{"compound": "amorphous InGaZnO₄ with a low mass density of 5.24 g cm⁻³", "system": "O atom (bonded to 1 In, 1 Ga and 2 Zn; to 1 In, 1 Ga and 1 Zn without the defect; 2.00 Å from the defect) at an O vacancy (charge +2; the missing O was bonded to 1 In, 1 Ga and 1 Zn; nearest metals In at 1.8 Å, Zn at 2.1 Å, Ga at 2.5 Å, Zn at 2.8 Å and Zn at 3.1 Å)", "method": "HSE06 on r2SCAN geometries", "remark": "such values missed their lab check; a learned potential made the glass; includes a lasting rearrangement of the glass; the sign means little, as η is near 1", "¹⁷O quadrupolar coupling constant C_Q [MHz]": -3.58}